Simulation summary

compound & space group & functional & result & experiment \\
\hline
BaCoRuO$_{6}$ & P312 & r2SCAN+U & largest spin moment within a sphere 0.58 μB & - \\
V$_{3}$Ru$_{2}$Pt$_{3}$ & Immm & r²SCAN & largest spin moment within a sphere 1.69 μB & - \\
CuO (copper monoxide) & I4/m & r2SCAN+U & largest spin moment within a sphere 0.64 μB; best other order less best altermagnet -38 meV per magnetic atom & CuO (phase not stated): ordered moment = 0.68 μB (for Cu, very low temperature) \\
Ni2PdF8 & C2/m & r2SCAN+U & largest spin moment within a sphere 1.72 μB & - \\
K$_{2}$NaUSe$_{4}$ & P2/m & r2SCAN+rVV10 & largest spin moment within a sphere 1.33 μB & - \\
Zn$_{2}$Mn$_{9}$O$_{13}$ & P$\bar{1}$ & r2SCAN+U & largest spin moment within a sphere 4.04 μB & - \\
MnInCr$_{2}$O$_{6}$ & P1 & r2SCAN+U & largest spin moment within a sphere 3.41 μB & - \\
TiZn$_{5}$ & Immm & r²SCAN & largest spin moment within a sphere 0.87 μB & - \\
U$_{3}$Cu$_{3}$Sn$_{4}$ & I$\bar{4}$3d & r²SCAN & largest spin moment within a sphere 2.39 μB; mean spin splitting in the top 1 eV of filled states 0.025 eV; mean spin splitting in the bottom 1 eV of empty states 0.051 eV; best other order less best altermagnet 3.0 meV per magnetic atom & - \\
K$_{3}$Mo(PO$_{4}$)$_{2}$ & P$\bar{3}$m1 & r2SCAN+U & largest spin moment within a sphere 1.77 μB & - \\
Mg$_{2}$Co$_{3}$Sb & R$\bar{3}$m & r²SCAN & largest spin moment within a sphere 1.63 μB & - \\
AmCmV$_{2}$O$_{8}$ & I$\bar{4}$m2 & r²SCAN & largest spin moment within a sphere 6.44 μB; mean spin splitting in the top 1 eV of filled states 0.004 eV; mean spin splitting in the bottom 1 eV of empty states 0.005 eV; best other order less best altermagnet -0.1 meV per magnetic atom & - \\
MgGaCrO$_{4}$ & P4$_{1}$22 & r2SCAN+U & largest spin moment within a sphere 2.42 μB; best other order less best altermagnet -1.3 meV per magnetic atom & - \\
Pu$_{2}$Ti$_{2}$O$_{7}$ & C2/m & r2SCAN+U & largest spin moment within a sphere 4.38 μB & - \\
BaLaCuCoO$_{5}$ & P4mm & r2SCAN+U & largest spin moment within a sphere 2.70 μB & - \\
Na$_{2}$Ag$_{3}$Cl$_{8}$ & C2/m & r2SCAN+rVV10 & largest spin moment within a sphere 0.33 μB & - \\